Computed values

PBEsol+DMFT run on Zr4TiAl3 [#69] finished: max. long-lived d moment (PM state) = 0.609 μ_B, largest unscreened (instantaneous) d-shell local moment = 1.716 μ_B, QP mass enhancement = 1.218
PBEsol+DMFT run on Sr2TaNbN2O4 [P4cc] finished: max. long-lived d moment (PM state) = 0.000 μ_B, largest unscreened (instantaneous) d-shell local moment = 1.458 μ_B
PBEsol+DMFT run on CuV4AlTe8 [#111] finished: max. long-lived d moment (PM state) = 2.307 μ_B, largest unscreened (instantaneous) d-shell local moment = 2.703 μ_B
PBEsol+DMFT run on MnFePt3Ni3 [#12] finished: max. long-lived d moment (PM state) = 3.743 μ_B, largest unscreened (instantaneous) d-shell local moment = 3.877 μ_B
PBEsol+DMFT run on FePt3Ni12 [P4/mmm] finished: max. long-lived d moment (PM state) = 2.588 μ_B, largest unscreened (instantaneous) d-shell local moment = 2.789 μ_B
PBEsol+DMFT run on VSn4 [#121], +1% uniaxial strain parallel to [100] finished: max. long-lived d moment (PM state) = 0.900 μ_B, largest unscreened (instantaneous) d-shell local moment = 2.132 μ_B, QP mass enhancement = 1.639
PBEsol+DMFT run on MnCo2Al5 [#139] finished: max. long-lived d moment (PM state) = 1.968 μ_B, largest unscreened (instantaneous) d-shell local moment = 2.564 μ_B
PBEsol+DMFT run on TiSeS4 [P2/m], -3.6% biaxial strain in the (100) plane finished: max. long-lived d moment (PM state) = 0.000 μ_B, largest unscreened (instantaneous) d-shell local moment = 1.458 μ_B
PBEsol+DMFT run on Zr2NiGa3 [#166], in the unit cell of Zr2AuGa3 finished: max. long-lived d moment (PM state) = 0.164 μ_B, largest unscreened (instantaneous) d-shell local moment = 1.044 μ_B, QP mass enhancement = 1.151
PBEsol+DMFT run on AgCo4Ni3 [#156], biaxial ε∥ = -1.5%, (0001) plane finished: max. long-lived d moment (PM state) = 0.831 μ_B, largest unscreened (instantaneous) d-shell local moment = 1.635 μ_B, QP mass enhancement = 2.162
PBEsol+DMFT run on CoCu3 [#59] (remark: not the ground state) finished: max. long-lived d moment (PM state) = 1.112 μ_B, largest unscreened (instantaneous) d-shell local moment = 1.624 μ_B, QP mass enhancement = 3.126
PBEsol+DMFT run on W2V2SSe7 [#156] finished: max. long-lived d moment (PM state) = 0.573 μ_B, largest unscreened (instantaneous) d-shell local moment = 1.871 μ_B, QP mass enhancement = 1.522
PBEsol+DMFT run on Sc4RhCu2Al [#166] finished: max. long-lived d moment (PM state) = 0.000 μ_B, largest unscreened (instantaneous) d-shell local moment = 1.176 μ_B, QP mass enhancement = 1.005
PBEsol+DMFT run on RuB (ruthenium monoboride) [#187], -1.6% uniaxial strain parallel to [11-20] finished: max. long-lived d moment (PM state) = 0.083 μ_B, largest unscreened (instantaneous) d-shell local moment = 1.507 μ_B, QP mass enhancement = 1.133
PBEsol+DMFT run on WNb2S6 [#187], at 1.5 GPa finished: max. long-lived d moment (PM state) = 0.226 μ_B, largest unscreened (instantaneous) d-shell local moment = 1.690 μ_B, QP mass enhancement = 1.136
PBEsol+DMFT run on TaCo2Al [#225], biaxial ε∥ = -0.5%, (001) plane finished: max. long-lived d moment (PM state) = 0.478 μ_B, largest unscreened (instantaneous) d-shell local moment = 1.451 μ_B, QP mass enhancement = 1.846